{"formula": "In2AsP", "sg": "No. 156", "xc": "PBEsol+D3(BJ)", "calculated occupied-unoccupied gap [eV]": 0.000}
{"formula": "W2MoS4Se2", "case": "Fe_W (next to 6 S) in a sheet, 16.7% Fe doping", "xc": "AM05", "calculated occupied-unoccupied gap [eV]": 0.029}